Compound & Case & Method & Remark & Segregation energy from the film's middle (negative if favorable) [eV per Sm] \\
\hline
slab model of the tetragonal HfO₂ (101) surface (P42/nmc, free-standing, 6 cation layers) & hkl for a 3.6 × 3.6 × 5.2 Å cell, adsorbate-free, 2 Hf → Sm substitution + 1 O vacancy per 45 Å² cell, Sm in cation layer 2 (surface = 1) & r2SCAN on r2SCAN+rVV10 geometries & the same calculation in r2SCAN+rVV10 missed its lab check; the doped film is only metastable; the doped film is only metastable with the dopants in the middle & -0.511 \\